DFT results

Formula, Space group, Theory, Result
hexagonal CsYO2, P6_3/mmc, "a calculation of effective masses (r2SCAN on HSE06's structure, without spin-orbit coupling)", hole effective mass in the lightest direction 0.99 m₀; hole effective mass in the heaviest direction 3.42 m₀; energy separation to the next band at the valence band maximum 0.19 eV; smallest splitting between the lowest and next conduction bands near the conduction band minimum 0.32 eV; smallest energy separation to the next band among states near the valence band maximum 0.09 eV; energy separation between the CBM and the opposite-spin conduction band edge 0.00 eV
double half-Heusler Ti2FeNiSb2, -, r2SCAN meta-GGA, net spin moment 0.00 Bohr magnetons per atom
orthorhombic La3Ir2C2Sb, Pmmm, r2SCAN+rVV10, cell volume per atom 21.9 Å3/atom
rhombohedral Sr3LuAlO6, R-3c, r2SCAN meta-GGA, high-frequency dielectric constant ε∞ 3.65; min. optical phonon freq. (Γ point) 95 1/cm; highest zone-centre phonon wavenumber with the longitudinal-optical (LO) correction 640 1/cm
hexagonal BaIn2, P6_3/mmc, r2SCAN meta-GGA, ΔHf -0.64 eV atom⁻¹
monoclinic Na2InReO6, P2_1/c, r2SCAN meta-GGA, ΔHf -1.87 eV atom⁻¹
Ca2P2O7, C2/m, HSE06 hybrid DFT, net spin moment 0.00 Bohr magnetons per atom
cubic LiTl2YCl6, Fm-3m, r2SCAN meta-GGA, calculated electronic band gap 4.61 eV
tetragonal La2IrIn8, P4/mmm, PBEsol with the coupling to phonons, electronic heat capacity coefficient γel 13.93 mJ/(mol K²)
cubic LiCaMgGa, F-43m, DFT (PBEsol), ΔHf -0.21 eV atom⁻¹
rhombohedral MgS2, R-3m, r2SCAN meta-GGA, mass density 2.39 g/cc; energy relative to competing phases 118 meV atom⁻¹; E_coh 3.54 eV atom⁻¹
rhombohedral SrBi2Te4, R-3m, r2SCAN meta-GGA, net spin moment 0.00 Bohr magnetons per atom
tetragonal TiGaAl2, I4/mmm, r2SCAN meta-GGA, cell volume per atom 15.6 Å3/atom
tetragonal Li2CaMg2Cd5, P4/mmm, DFT (PBEsol), mass density 5.40 g/cc; D(EF) 0.34 per eV per atom
tetragonal Pt4Ag4Cd, I4/mmm, DFT (PBE), ΔHf -0.03 eV atom⁻¹
cubic Sc2PtCd, Fm-3m, "r2SCAN, from the Fermi surface", mean plasma frequency 4.54 eV